{"formula": "ZnF2(110)", "case": "ligand transfer F* + Zn(CH3)2 → CH3* + ZnF(CH3), which hands CH3 to a top Zn atom (originally bonded to 5 F), 1.65 nm² cell", "xc": "r²SCAN+rVV10", "Bader charge of the reacting F atom at the transition state [e]": -0.78, "Bader charge of the reacting C atom at the transition state [e]": -0.41}
{"formula": "otherwise H-capped (000-1) surface of the 4H polytype of SiC", "case": "reaction F* + H* → HF(g) (recombinative desorption) at two neighbouring top atoms (C-F and C-H), 0.98 nm² surface cell", "xc": "r²SCAN+rVV10", "remark": "charges from the smooth valence density", "Bader charge of the reacting F atom at the transition state [e]": -0.73, "Bader charge of the reacting H atom at the transition state [e]": 0.45}